{"formula": "hexagonal Cu1 P1 Y1", "sg": "P-62m", "case": "in the YRuP lattice", "xc": "vdW-DF-cx", "computed E_g [eV]": 0.00}
{"formula": "tetragonal Ga5 In1 P6", "sg": "P-4m2", "xc": "HSE06 hybrid DFT", "computed E_g [eV]": 2.20}
{"formula": "ZnPb2Sn2Te5", "sg": "Imm2", "xc": "HSE06 hybrid DFT", "computed E_g [eV]": 0.00}
{"formula": "tetragonal Ba1 Ca2 Ir1 La1", "sg": "P4/mmm", "case": "in the BaCa2LaNi lattice", "xc": "HSE06 hybrid DFT", "computed E_g [eV]": 0.00}
{"formula": "rhombohedral Ca1 La2 O6 Ti1", "sg": "R3", "xc": "HSE06 hybrid DFT", "computed E_g [eV]": 5.20}
{"formula": "tetragonal Au2 Si2 Y1", "sg": "I4/mmm", "case": "strained +2.25% in shear between [110] and [001]", "xc": "DFT (PBEsol)", "computed E_g [eV]": 0.00}
{"formula": "cubic Al1 Cl6 Cs2 Na1", "sg": "Fm-3m", "xc": "PBEsol+D3(BJ)", "computed E_g [eV]": 4.06}
{"formula": "LiGaO2", "sg": "I-42d", "xc": "DD-RSH-CAM", "computed E_g [eV]": 7.16, "experimental value": "LiGaO2 (orthorhombic, Pna21): band gap 5.6 eV"}
{"formula": "KTlPb2Cl6", "sg": "R3", "case": "+1% biaxial strain in the (10-10) plane", "xc": "HSE06 hybrid DFT", "computed E_g [eV]": 3.89}
{"formula": "tetragonal Mo3 Rh2 W3", "sg": "P-4m2", "xc": "HSE06 hybrid DFT", "computed E_g [eV]": 0.00}
{"formula": "WMo", "sg": "Cmmm", "xc": "PBEsol+DMFT", "computed E_g [eV]": 0.00}
{"formula": "monoclinic Ca1 O6 Sr1 Te1 Zn1", "sg": "Cm", "xc": "HSE06 hybrid DFT", "computed E_g [eV]": 3.86}
{"formula": "LiBiS2", "sg": "R-3m", "xc": "HISS", "computed E_g [eV]": 2.23}
{"formula": "orthorhombic In4 N1 P2 Sb1", "sg": "Pmm2", "xc": "r2SCAN meta-GGA", "computed E_g [eV]": 0.00}
{"formula": "Zn2SnSiAs4", "sg": "I-4", "xc": "DFT (PBEsol)", "computed E_g [eV]": 0.50}
{"formula": "orthorhombic Ag1 La4 Li1 Mg6", "sg": "Fmm2", "xc": "HSEsol", "computed E_g [eV]": 0.00}
{"formula": "half-Heusler HfIrSb", "sg": "F-43m", "xc": "HSE06 hybrid DFT", "computed E_g [eV]": 1.85}
{"formula": "orthorhombic Mo1 Pd5", "sg": "Cmmm", "xc": "HSE06 hybrid DFT", "computed E_g [eV]": 0.00}
{"formula": "monoclinic Al3 Co2 Ni1", "sg": "C2/m", "case": "(001)-plane biaxial strain: -4.5%, cell clamped out of plane", "xc": "r2SCAN+rVV10", "computed E_g [eV]": 0.00}
{"formula": "LuScCu2O2Te2", "sg": "P4mm", "xc": "HSE06 hybrid DFT", "computed E_g [eV]": 1.24}
{"formula": "In2Al2As3Bi", "sg": "R3m", "xc": "r2SCAN+SOC", "computed E_g [eV]": 0.00}
{"formula": "inverse Heusler Fe2CoSi", "sg": "F-43m", "case": "+1.5% biaxial strain in the (001) plane", "xc": "SCAN", "computed E_g [eV]": 0.00}
{"formula": "hexagonal Co6 Ga1 Ge4 Zn1", "sg": "P6/mmm", "xc": "PBEsol+DMFT", "computed E_g [eV]": 0.00}
{"formula": "rhombohedral Pb3 Te4", "sg": "R-3m", "xc": "HSE06 hybrid DFT", "computed E_g [eV]": 0.00}
{"formula": "SrZn2AlSi", "sg": "I4mm", "xc": "WC", "computed E_g [eV]": 0.00}
{"formula": "orthorhombic Ca1 Co1 O1 S1", "sg": "Cmc2_1", "case": "strained +1.5% in shear between [010] and [100]", "xc": "HSE06 hybrid DFT", "computed E_g [eV]": 3.24}
{"formula": "rhombohedral Sc2 Se2 Te1", "sg": "R-3m", "xc": "sX-LDA", "computed E_g [eV]": 1.57}
{"formula": "InAl2As3", "sg": "Imm2", "case": "-3.6% biaxial strain in the (001) plane, other dimensions held", "xc": "HSE12", "computed E_g [eV]": 2.03}
{"formula": "trigonal As2 F2 O6 Zr1", "sg": "P-3m1", "xc": "HSE06+D3", "computed E_g [eV]": 5.87}
{"formula": "trigonal Al2 In1 N1 P2", "sg": "P3m1", "case": "pressure: 4 GPa", "xc": "PBE0", "computed E_g [eV]": 1.66}
{"formula": "AcCuF6", "sg": "C2/m", "case": "at 7.5 GPa", "xc": "HSE06 hybrid DFT", "computed E_g [eV]": 4.03}
{"formula": "rhombohedral O1 S1 Sc2", "sg": "R-3m", "xc": "r2SCAN meta-GGA", "computed E_g [eV]": 0.00}